Computed values

When Cu2AlBSe4 (I-4, no. 82) is calculated with r2SCAN meta-GGA, the mh* (harmonic average over directions) is 0.505 m0, the G_Hill is 39.48 GPa, the Young's modulus E in the Hill approximation is 102.2 GPa, the elastic stiffness coefficient c11 is 116.6 GPa and the elastic stiffness coefficient c12 is 62.13 GPa.
We ran DFT-LDA on ordered Sn0.25Ge0.5Si0.25O2 (Cmmm, no. 65) (under uniaxial strain of +0.8% in the [010] direction) and found that its mh* (harmonic average over directions) is 1.393 m0.
When Sr6SnO8 (Fm-3m) is calculated with N12, the mh* (harmonic average over directions) is 1.320 m0, the G_Hill is 55.05 GPa, the Young's modulus E in the Hill approximation is 137.5 GPa, the elastic stiffness coefficient c11 is 170.0 GPa and the elastic stiffness coefficient c12 is 51.63 GPa.
We ran HLE17 on wolframite-type InVO4 (P2/c, no. 13) and found that its mh* (harmonic average over directions) is 1.409 m0.